According to HSE06, a gallium-on-indium substitution (GaIn) in wurtzite indium nitride (electrically neutral) has a distance from Ga to N (the nearest N) of 1.99 Å, a stretching force constant between Ga and N (the nearest N) of 5.6 eV/Å², a distance from Ga to N (the 2nd to 4th nearest N) of 2.00 Å and a stretching force constant between Ga and N (the 2nd to 4th nearest N) of 5.1 eV/Å².